transition-state theory on r²SCAN+rVV10 predicts that the reaction PH2C(CH3)3(g) → PHC(CH3)3* + H* (dissociative adsorption) at neighbouring atoms of two dimers in one row (bare Si and bare Si) on clean Si(001) 2×1 (A = 2.36 nm² per surface cell) (remark: this method missed its lab check on barriers; the path was followed in a higher electronic state) has a log10(k/s⁻¹) from the adsorbed state at 400 °C of 9.7, a log10(k/s⁻¹) from the adsorbed state at 600 °C of 10.4, a log10(k/s⁻¹) from the adsorbed state at 800 °C of 10.9 and a log10(k/s⁻¹) from the adsorbed state at 1000 °C of 11.3.

transition-state theory on ωB97M-V//r²SCAN+rVV10 gives the reaction O-H* + O-Ru(EtCp)* → (O)2Ru* + EtCpH (later ligand exchange; following O-H* + Ru(EtCp)(dmpd) → O-Ru(EtCp)* + Hdmpd; the grafted Ru is bonded to one O and one OH of the surface; dmpd = 2,4-dimethylpentadienyl) on amorphous SiO2 surface bearing 4.1 OH groups per nm² (A = 1.45 nm² per surface cell) (remark: r2SCAN+rVV10 missed its lab check on barriers; a spin crossing wasn't calculated; may be largely strain; one patch of a glass that a learned potential made; the products lie above the transition state) a log10 of the rate constant in s⁻¹ at 100 °C of -3.1, a log10 of the rate constant in s⁻¹ at 200 °C of 0.3, a log10 of the rate constant in s⁻¹ at 300 °C of 2.5 and a log10 of the rate constant in s⁻¹ at 400 °C of 4.0.

transition-state theory on HSE06-D3(BJ)//r²SCAN+rVV10 gives the reaction Ge (second layer) + Si (top layer) → Ge (top layer) + Si (second layer) (direct exchange between the top two layers; the two bonded atoms swap places directly, with no adatom or vacancy to help) on H-covered Si(001)-2×1, strained by −1.5% in its plane (2.29 nm² cell) (remark: not checked against measurements; a spin crossing wasn't calculated; a structure isn't fully relaxed) a log10 of the rate constant in s⁻¹ at 400 °C of -12.5, a log10 of the rate constant in s⁻¹ at 600 °C of -6.4, a log10 of the rate constant in s⁻¹ at 800 °C of -2.5 and a log10 of the rate constant in s⁻¹ at 1000 °C of 0.1.